First-principles data

formula, symmetry, theory, remark, formation energy [eV/atom]
TaLaMg2O6, "C2/m, no. 12", vdW-DF2, doubtful: it includes the strain energy of another functional's geometry, -3.2
WCaS4, "P2/c, no. 13", WC, doubtful: it includes the strain energy of another functional's geometry, -1.0
SrTeWO6, P3, PBEsol, -, -2.1
V2Ni12Si7, P-3, MACE-MPA-0 (machine-learned potential), -, -0.5
Zn2PdAgTi8, "I4/mmm, no. 139", HSE06, doubtful: it includes the strain energy of another functional's geometry, -0.2
Au4AgSc5, "P4/mmm, no. 123", HSE06, doubtful: it includes the strain energy of another functional's geometry, -0.7
ZrPtS4, C2/m, LDA, doubtful: it includes the strain energy of another functional's geometry, -1.2
Ga2Si2Se7, C2/m, HSE06, doubtful: it includes the strain energy of another functional's geometry, -0.3
ordered Zr0.5Ti0.5S, "Pmma, no. 51", SevenNet-l3i5 (machine-learned potential), -, -1.5
ZrHf2TaSi4, Pmmm, PET-OMAD-S (machine-learned potential), -, -0.5
HfZrSiP, P-6m2, r2SCAN, -, -1.1
Sc2LuYO6, "P-3m1, no. 164", MACE-MPA-0 (machine-learned potential), -, -3.7
Ti3VC2P2, P-3m1, PBEsol, -, -1.0
Mg2Zn6S5Se3, P3m1, PBEsol, -, -0.9
SnNiLa2, "Pnma, no. 62", LDA, doubtful: it includes the strain energy of another functional's geometry, -0.6
Ge7Si2C3, "P3m1, no. 156", WC, doubtful: it includes the strain energy of another functional's geometry, 0.5